[r²SCAN+rVV10] amorphous SiO2 with 4.1 OH per nm², carrying the product of O-H* + Mo(C6H6)2 → O-Mo(C6H6)(C6H6·H)*, reaction Mo(C6H6)(C6H6·H)* + H2 → MoH(C6H6)(C6H6·H)* + H* (with that H on an atom that held the fragment, and then MoC12H14 leaves to the gas), supercell area of 1.45 nm² (remark: one patch of a glass that a learned potential made; the precursor's own reaction is doubtful; the slab has a lower form): newly formed H-O bond length in the product = 1.01 Å, newly formed Mo-H bond length in the product = 1.73 Å